Simulation summary

At the DFT (PBEsol) level, a film with its surfaces parallel to the (100) planes of ScCoC2 (~12 Å thick) shows a D(E) averaged from about 0.2 eV below to about 0.2 eV above EF of 0.277 states/eV per atom.
According to r²SCAN+D3(BJ)-ATM, an atomically thin sheet of TaW4S8Se2 (Cm, #8) (2L) has a D(E) averaged from about 0.2 eV below to about 0.2 eV above EF of 0.231 states/eV per atom.
According to optB86b-vdW+SOC, IrCoGe2 (110) (Fm-3m, #225) (8.5 Å thick film) has a D(E) averaged from about 0.2 eV below to about 0.2 eV above EF of 0.693 states/eV per atom, a maximum spin magnetic moment on a single atom of 0.454 Bohr magnetons and a magnitude of the largest atomic orbital magnetic moment of 0.026 Bohr magnetons.
According to optB88-vdW, the (10-11) surface of AlB2 (P6/mmm) (10.2 Å film) has a D(E) averaged from about 0.2 eV below to about 0.2 eV above EF of 0.092 states/eV per atom.
At the HSEsol level, SrIrSi (001) (P2_13, #198) (12.9 Å thick film) shows a D(E) averaged from about 0.2 eV below to about 0.2 eV above EF of 0.387 states/eV per atom.
According to HISS, BaBi3 (111) (Pm-3m, #221) (5.8 Å thick film) (remark: doubtful) has a D(E) averaged from about 0.2 eV below to about 0.2 eV above EF of 0.319 states/eV per atom.
According to DFT (r2SCAN), ScCo4Sn2Ge4 (001) (I-42m, #121) (8.3 Å thick film) has a D(E) averaged from about 0.2 eV below to about 0.2 eV above EF of 0.533 states/eV per atom.
At the vdW-DF-cx level, MoRu (100) (C2, #5) (14.0 Å thick film) shows a D(E) averaged from about 0.2 eV below to about 0.2 eV above EF of 1.061 states/eV per atom.